vacancy-compensated C-doped HfO₂ in the antipolar Pbca phase (anion sites 1.56% C, O sites 1.56% vacant), no applied stress or strain, modeled with a Hf₃₂CO₆₂ cell by DFT-PBEsol (remark: not checked against measurements) → ΔE vs. Pca2_1 -14.2 meV per formula unit